DFT results

vdW-DF gives TiTaNiGa5 (No. 123) a density of states within about 0.2 eV of the Fermi level of 0.772 states/eV per atom, a spin polarisation near the Fermi level of -3.01 % and a largest spin moment on one atom of 0.255 μB.
TM gives Ir4N (No. 221) a density of states within about 0.2 eV of the Fermi level of 1.429 states/eV per atom.
TASK predicts that MnPd3Zn4 (No. 123) (biaxial ε_∥ = +2%, (001) plane) has a density of states within about 0.2 eV of the Fermi level of 0.341 states/eV per atom, a spin polarisation near the Fermi level of -14.99 % and a largest spin moment on one atom of 4.035 μB.
r²SCAN predicts that KLaAs (No. 44) has a density of states within about 0.2 eV of the Fermi level of 0.493 states/eV per atom.
optB88-vdW gives SrScPt2Ga2 (No. 164) a density of states within about 0.2 eV of the Fermi level of 0.579 states/eV per atom.
PBEsol+SOC predicts that LaTiAl2O6 (No. 164) has a density of states within about 0.2 eV of the Fermi level of 0.443 states/eV per atom, a largest spin moment on one atom of 0.870 μB and a largest orbital moment on one atom, in size of 0.013 μB.
optB86b-vdW predicts that Hf3NbC2Si2 (No. 156) (uniaxial [1-100] strain of +3%) has a density of states within about 0.2 eV of the Fermi level of 0.437 states/eV per atom.
r²SCAN gives Ru3Co (Immm) a density of states within about 0.2 eV of the Fermi level of 1.077 states/eV per atom, a mean Fermi velocity of 3.642 10⁵ m/s, a spin polarisation near the Fermi level of -1.16 % and a largest spin moment on one atom of 2.160 μB.
HSE06 gives WSb4 (No. 15) a density of states within about 0.2 eV of the Fermi level of 0.161 states/eV per atom.
LDA gives Hf2MnIr2NiAl2 (P-4m2) (on the lattice of Ti2MnIr2NiAl2) a density of states within about 0.2 eV of the Fermi level of 0.462 states/eV per atom.
LDA gives L12 TiCo3 (Pm-3m) (-1.5% uniaxial strain along [111]) a density of states within about 0.2 eV of the Fermi level of 1.406 states/eV per atom, a mean Fermi velocity of 2.337 10⁵ m/s and a largest spin moment on one atom of 0.000 μB.
r2SCAN+D3(BJ) gives TiMo2S2Se4 (No. 156) (ε = -3% along [1-100], all other strain components zero) a density of states within about 0.2 eV of the Fermi level of 0.210 states/eV per atom, an energy relative to the unstrained cell of 10.98 meV/atom and a uniaxial stress, positive in tension of -5.670 GPa.